Calculated properties

formula; space group; case; functional; remark; interaction energy of the pair (negative for attraction) [eV]
MoWHO5; Cm; close pair; PBE+rVV10L+U; doubtful: it includes the strain energy of another functional's geometry; -0.028
triclinic GeAs5Te9; P1; two solute atoms near each other; rVV10; -; -0.068
monoclinic Hf2Sn6PS15; Cm; two solute atoms near each other; r2SCAN+D3(BJ); doubtful: it includes the strain energy of another functional's geometry; -0.089
InGa7As7Se; P1; middle pair; LDA; doubtful: it includes the strain energy of another functional's geometry; 0.169